First-principles data

We ran BEEF-vdW on rev-vdW-DF2 geometries on an ordered monolayer of the carboxylic acid C7H6O2 (R-COOH → RCOO* + H*, R = phenyl, H* on a surface anion) on adsorbate-free monoclinic HfO2(-111) surface (4.58 molecules per nm², 2 per cell) (remark: not checked against measurements) and found that its energy change per molecule on reaction of the gas with the uncoated surface (negative if energy is released) is -1.91 eV. When a Ga atom (neighbours O at 1.88, 1.95, 1.99 and 1.99 Å; H at 1.68 Å; nearest metal Ga at 2.80 Å; 1.68 Å from the defect) at an O vacancy holding one H (charge -1; as H on metal; the missing O was bonded to 1 In, 1 Ga and 2 Zn; nearest metals Ga at 1.9 Å, In at 2.2 Å, Zn at 2.2 Å, Zn at 2.7 Å and Zn at 3.6 Å) in amorphous InGaZnO4 cooled from the melt at 270 K/ps is calculated with HSE06 ΔSCF on r2SCAN geometries (remark: not checked against measurements; a learned potential made the glass; it may ionize in a larger cell; metals trap two of the electrons, and in HSE06 such forms are almost never as stable as charge +1; without the cell's charged background, about 0.2 eV higher per unit of positive charge), the Ga 2p XPS binding energy shift vs. the mean over Ga atoms in the defect-free film is -0.14 eV. We ran r2SCAN on r2SCAN+rVV10 geometries on reacted O3 (split into O (on Ru) and O2 (on Ru)) on Ru(0001), with a quarter layer of O in hcp hollows (2×2) (coverage 0.99 per nm²) (remark: other products may be lower) and found that its Φ_(surface+adsorbate) is 5.74 eV. When Sn at an Ti site in a-TiSi (mean over sites) is calculated with PBEsol on r2SCAN geometries (remark: not checked against measurements; a learned potential made the glass; other atoms move most in some hops; some hops end in hardly any well; some hops differ from the host atom's; sites were chosen for an easy hop of the host's atom), the vacancy-mechanism activation energy referenced to Ti self-diffusion, ΔE_m − E_b with E_b positive for attraction is -0.56 eV. When the reaction MoF5(g) + 5/4 SiH4(g) → Mo(s) + 5/4 SiF4(g) + 5/2 H2(g) is calculated with ωB97M(2) with measured sublimation enthalpies (remark: the same calculation in ωB97M-V missed its lab check), the heat of reaction at 298 K (ΔH) is -7.10 eV. When a neutral Na atom interacting with a neutral Cr atom in vacuum (lowest electronic state found, relative to the separate atoms) is calculated with scalar-relativistic MP2 (remark: not checked against measurements; less sure, as one determinant describes the pair poorly), the potential energy of interaction with the atoms 2 Å apart is 1.117 eV, the potential energy of interaction with the atoms 2.2 Å apart is 0.332 eV, the potential energy of interaction with the atoms 2.4 Å apart is -0.107 eV and the potential energy of interaction with the atoms 2.6 Å apart is -0.331 eV. We ran transition-state theory on optB88-vdW//r2SCAN+rVV10 on H2O adsorbed on a full inhibitor layer of (dimethylamino)trimethylsilane (bound by SiMe3(NMe2) + H* → SiC3H9* + C2H7N; 2.7 per nm²) on a-Al2O3 with an OH site density of 7.2 sites/nm² (1.11 nm² cell, gas at 10 Pa) (remark: r2SCAN+rVV10 missed its lab check on layers' densities and losses; one patch of a glass that a learned potential made; the slab has a lower form) and found that its lg θ_eq for molecular adsorption at 250 °C, with no reactions considered is -5.2. We ran rev-vdW-DF2 on Ga_Co in CoSi(100) (Co/Si-terminated, site depth 0.9 Å) (Ga relaxes off the site) and found that its Ga height above the topmost atoms of the clean surface is 0.85 Å, its off-site relaxation distance of gallium is 1.73 Å, its closest gallium–silicon contact distance is 2.48 Å, its closest gallium–cobalt contact distance is 2.54 Å, its q_Bader(Ga) is 0.24 e and its maximum atomic displacement d_max in the host is 0.21 Å.